{"compound": "ordered PbS0.5Se0.5", "space_group": "R-3m, rhombohedral", "system": "+1% equibiaxial strain in (0001)", "method": "DFT-PBE", "energy relative to the unstrained cell [meV/atom]": 1.349, "mean in-plane stress, positive in tension [GPa]": 0.759}